| Formula | Space group | Method | Interband ε2 (3 eV) | Interband ε2 (5 eV) |
|---|---|---|---|---|
| HfCo6P4 | P-6m2 | DFT-r2SCAN | 15 | 9.8 |
| TaNiRuRh | Pmmm | DFT-r2SCAN | 25 | 10 |